DFT results

According to r2SCAN+rVV10 with HSE06 band edges, P2/c NiWO4(120) on P3221 SiO2(10-10) has a valence offset (film less substrate) of 1.16 eV and a conduction offset (film less substrate) of -2.82 eV.